We ran HSE on the (001) CaNi4Si6 surface (I-42m, No. 121) (thickness t = 12.6 Å) and found that its work function is 4.28 eV.

We ran HSE on a neutral Br vacancy (site 2 of 2) in CsNaPb2Br6 (R3) (30-atom cell, from the pure elements) (remark: doubtful: it includes the strain energy of another functional's geometry) and found that its defect formation energy is 2.93 eV.

We ran r²SCAN on neutral H in an interstitial position in Y4ZnN3 (P63/mmc, No. 194) (48 atoms/cell) and found that its density of states within about 0.4 eV of the Fermi level is 0.375 states/eV per atom.

We ran r²SCAN on Si on the Sn site in strontium orthostannate (P42/ncm, No. 138) (1 out of 4) and found that its substitution energy is -2.72 eV.

When the (100) Nb7Ru surface (I4/mmm, No. 139) (thickness t = 11.4 Å) is calculated with WC (remark: doubtful), the density of states within about 0.2 eV of the Fermi level is 0.884 states/eV per atom.

We ran r2SCAN+rVV10 on InGaP2 (R-3m, No. 166) and found that its volume is 22.9 Å³ per atom.

When In on the Ge site in LaIr2SnGe (P4/nmm, No. 129) (1 out of 8) is calculated with optB88-vdW (remark: doubtful: it includes the strain energy of another functional's geometry), the substitution energy is 0.72 eV.

When SnGe2SiSeS7 (P1, No. 1) is calculated with PET-OMat-S (machine-learned potential), the volume is 26.9 Å³ per atom.

We ran vdW-DF-cx on the (110) Ni3Cu surface (P4/mmm, No. 123) (thickness t = 5.2 Å) and found that its net moment is 0.48 μB per atom.

We ran DD-r2SCANH on K2SBr3Cl3 (Fmm2, No. 42) and found that its calculated band gap is 3.17 eV.

When a (110) thin film of Zr2FeIn (~9 Å thick, indexed on the ordered crystal's axes, outermost In replaced by Ga) is calculated with GGA-PBEsol, the density of states within about 0.2 eV of the Fermi level is 0.753 states/eV per atom.

When a nanosheet of Hf3Ti2Se8Te2 (Cm, No. 8) (1 layer thick) is calculated with r2SCAN+D3(BJ), the cleavage energy is 0.35 J/m².

When As substituting for Se (3-fold site) in BaSiSe3 (C2/m) (16.7% As) is calculated with mBEEF, the calculated widest gap near the Fermi level is 1.905 eV and the calculated gap between filled and empty levels is 0.000 eV.

We ran HSE on the (11-20) SrSnTeO6 surface (P312, No. 149) (thickness t = 8.0 Å) and found that its calculated band gap is 3.43 eV.

When Rb4K2AsBi (P3m1, No. 156) is calculated with optB88-vdW (remark: doubtful: it includes the strain energy of another functional's geometry), the energy of formation is -0.40 eV per atom.

We ran GGA-PBEsol on Cu on the Au site in Mn2AuS4 (Fd-3m, No. 227) (1 out of 4) and found that its substitution energy is -0.84 eV.

When Ag on the Zn site in Cu2ZnGeTe4 (I-4, No. 82) (1 out of 5) is calculated with PET-OMat-S (machine-learned potential), the substitution energy is 0.73 eV.

We ran rVV10 on I on the Se site (6-fold site) in Sb2SeTe2 (P-1, No. 2) (1 out of 6) and found that its lattice constant a is 4.368 Å, its lattice constant b is 11.32 Å, its lattice constant c is 11.44 Å, its mean distance from the doped site to its 6 nearest neighbours is 3.320 Å and its change in volume per atom is 2.229 %.

We ran HSE on SrPd3Cu2 (P6/mmm, No. 191) and found that its calculated band gap is 0.00 eV.

We ran GGA-PBEsol on the (11-20) RbMnVBr6 surface (P312, No. 149) (thickness t = 6.7 Å) and found that its surface energy is 0.12 J/m².

When IrPdNi2Si2 (P4mm, No. 99) is calculated with SevenNet-l3i5 (machine-learned potential), the shear modulus (Hill average) is 57.43 GPa, the Young's modulus (Hill average) is 160.1 GPa, the elastic constant C11 is 307.0 GPa, the elastic constant C12 is 233.6 GPa, the elastic constant C13 is 198.8 GPa and the elastic constant C33 is 383.4 GPa.

We ran GGA-PBEsol on a neutral Ca antisite on the Pd site (site 2 of 4) in Ca2MnPd9 (P4/mmm, No. 123) (24 atoms/cell) and found that its density of states within about 0.4 eV of the Fermi level is 0.656 states/eV per atom, its spin polarisation near the Fermi level is 0.57 %, its net spin moment of the cell is 8.565 μB and its largest spin moment on one atom is 3.816 μB.

We ran HSE on the (11-20) MgSc2Pd4Sn surface (R-3m, No. 166) (thickness t = 6.8 Å) and found that its density of states within about 0.2 eV of the Fermi level is 0.385 states/eV per atom.

When P on the As site in a sheet of GeAsSe (1 out of 12) is calculated with DFT-LDA, the electron affinity is 4.25 eV.

When the (010) TiW2NbO8 surface (Cmmm, No. 65) (thickness t = 10.3 Å) is calculated with r²SCAN, the surface energy is 1.32 J/m².

We ran GGA-PBEsol on In on the Zn site in Cu2ZnGaTe4 (I-42m, No. 121) (1 out of 4) and found that its substitution energy is -0.11 eV.

When Ge on the In site in Y4InS2 (P21/m, No. 11) (1 out of 4) is calculated with r2SCAN-L (remark: doubtful: it includes the strain energy of another functional's geometry), the substitution energy is -0.56 eV.

When the (11-20) V2GaC surface (R3m, No. 160) (thickness t = 4.3 Å) is calculated with r²SCAN (remark: doubtful: it includes the strain energy of another functional's geometry), the surface energy is 2.55 J/m².

We ran HSE on Fe substituting for Ti (14-fold site) in HfTi4N (P-1) (1 in 24) and found that its density of states within about 0.4 eV of the Fermi level is 0.511 states/eV per atom, its spin polarisation near the Fermi level is 2.16 %, its net spin moment of the cell is 3.413 μB and its largest spin moment on one atom is 2.837 μB.

We ran DFT-LDA on a neutral Mo vacancy defect (next to 6 Al and 6 Pt) in NbMo2Pt4Al4 (Cm, No. 8) (33 atoms/cell) (remark: doubtful: the average over energy may be far from the value at the Fermi level itself, and can even change the other way) and found that its density of states within about 0.4 eV of the Fermi level is 0.573 states/eV per atom.

We ran DFT-LDA on a neutral P vacancy (site 1 of 2) in Ga5AlP2As4 (Pmm2) (24-atom cell, from the pure elements) (remark: doubtful: it includes the strain energy of another functional's geometry) and found that its defect formation energy is 3.12 eV.

When the (100) surface of YRhBi2 (P4/nmm) (4.5 Å film) is calculated with HSE (remark: doubtful), the calculated smallest direct gap is 0.347 eV.